DFT results

Within DFT (PBE), TaSi3C4 (P3m1, trigonal) is found to have an energy of formation of -0.1 eV per atom.
Within DFT (PBE), PtLa2O4 (I4/mmm, tetragonal) (remark: doubtful: it includes the strain energy of another functional's geometry) is found to have an energy of formation of -2.2 eV per atom.
Within DFT (PBE), CdMg2SeTe2 (P3m1) is found to have an energy of formation of -0.8 eV per atom.
ordered SnZr0.5Ti0.5O3 (P4mm, tetragonal) was studied in DFT (PBE) (remark: doubtful: it includes the strain energy of another functional's geometry), where its energy of formation equals -2.3 eV per atom.
In experiments on VO2 (monoclinic, P21/c), the formation enthalpy is -718 kJ/mol, or -2.48 eV/atom (298 K). Within r2SCAN meta-GGA, VO2 (I4/m) is found to have an energy of formation of -2.6 eV per atom.
Cu4CdO5 (I-4m2, tetragonal) was studied in r2SCAN meta-GGA, where its energy of formation equals -0.6 eV per atom.
Measurements on AgCl (Fm-3m) find a formation enthalpy of -127 kJ/mol, or -0.658 eV/atom (298 K). TlI-type AgCl was studied in r2SCAN meta-GGA, where its energy of formation equals -0.6 eV per atom.
As measured, HgTe (cubic, F-43m) has a formation enthalpy of -32.2 kJ/mol (298 K). Within optB88-vdW, HgTe (P63/mmc, hexagonal) is found to have an energy of formation of -0.1 eV per atom.
Al6InP5As2 (Imm2, orthorhombic) was studied in optB88-vdW (remark: doubtful: it includes the strain energy of another functional's geometry), where its energy of formation equals -0.6 eV per atom.
ordered Hf1.5Ti0.5NbN3 (P-3m1, trigonal) was studied in MACE-MPA-0 (machine-learned potential), where its energy of formation equals -1.5 eV per atom.
HfSc2BaO6 (P4/mmm, tetragonal) was studied in DFT (PBEsol), where its energy of formation equals -3.0 eV per atom.
Within MACE-MPA-0 (machine-learned potential), NbW3S4Se4 (P-6m2, hexagonal) (remark: doubtful: it includes the strain energy of another functional's geometry) is found to have an energy of formation of -0.7 eV per atom.
Within PBE+D3(BJ), NiO2 (Fd-3m, cubic) is found to have an energy of formation of -0.7 eV per atom.
NbTiCN (P4/mmm, tetragonal) was studied in AM05 (remark: doubtful: it includes the strain energy of another functional's geometry), where its energy of formation equals -1.2 eV per atom.
ordered Mg0.5Cd0.5PbO3 (R3, rhombohedral) was studied in DFT (PBE), where its energy of formation equals -1.3 eV per atom.
Al3TiO6 (R3, rhombohedral) was studied in r2SCAN meta-GGA (remark: doubtful: it includes the strain energy of another functional's geometry), where its energy of formation equals -3.2 eV per atom.
HgZn2PAs (P4mm) was studied in DFT (PBE), where its energy of formation equals 0.1 eV per atom.
Within AM05, Bi2CSe (Cm, monoclinic) (remark: doubtful: it includes the strain energy of another functional's geometry) is found to have an energy of formation of 0.6 eV per atom.
CrS2 (Fd-3m) (started as R-3m) was studied in DFT-LDA (remark: doubtful: it includes the strain energy of another functional's geometry), where its energy of formation equals -0.6 eV per atom.
H2Cd2SiO5 (Imm2, orthorhombic) was studied in DFT (PBEsol), where its energy of formation equals -1.6 eV per atom.
PbNi4CaSi2 (P-6m2, hexagonal) was studied in DFT (PBEsol), where its energy of formation equals -0.4 eV per atom.
Within RPBE, CdTi2N2 (P4mm, tetragonal) is found to have an energy of formation of -0.7 eV per atom.
Within MS2, NbWSiGe (Pmm2, orthorhombic) is found to have an energy of formation of -0.1 eV per atom.
Within DFT-LDA, In2Cu3Au3 (Amm2, orthorhombic) is found to have an energy of formation of -0.1 eV per atom.
GaIn2ScO6 (R3, rhombohedral) was studied in DFT (PBE) (remark: doubtful: it includes the strain energy of another functional's geometry), where its energy of formation equals -2.2 eV per atom.
ordered Ba0.5Sr0.5ZrO3 (Amm2, orthorhombic) was studied in DFT (PBEsol), where its energy of formation equals -3.4 eV per atom.
Within PBE+D3, CuPt-ordered InP0.5As0.5 (R3m, rhombohedral) (remark: doubtful: it includes the strain energy of another functional's geometry) is found to have an energy of formation of -0.2 eV per atom.
AlGaBSb3 (P3m1, trigonal) was studied in PET-MAD-S 1.6 (machine-learned potential), where its energy of formation equals 0.1 eV per atom.
Within r2SCAN meta-GGA, Ta2MgO6 (P-421m, tetragonal) (remark: doubtful: it includes the strain energy of another functional's geometry) is found to have an energy of formation of -3.1 eV per atom.
Within SCAN, WTaS4 (P-6m2, hexagonal) (remark: doubtful: it includes the strain energy of another functional's geometry) is found to have an energy of formation of -1.0 eV per atom.
Within PET-MAD-S 1.6 (machine-learned potential), GaAuS3 (Cc, monoclinic) is found to have an energy of formation of -0.3 eV per atom.
Within MACE-MPA-0 (machine-learned potential), Ag3Li3Ga2 (P-6m2) is found to have an energy of formation of -0.2 eV per atom.